Computed values

1. ordered SnS0.25Se1.75, Bi_Se (site 7 of 7) in a sheet, 1 in 21: r2SCAN+rVV10 (remark: doubtful) work function 5.8 eV
2. Hf2S3, thin (010)-oriented layer, about 11 Å thick: r²SCAN work function 3.9 eV
3. TaNb8, thin (100)-oriented layer, about 10 Å thick: GGA-PBEsol work function 3.7 eV
4. Sc2Au2Zn3, (100) film, about 9 Å thick (on the ordered crystal's own axes): GGA-PBEsol work function 3.7 eV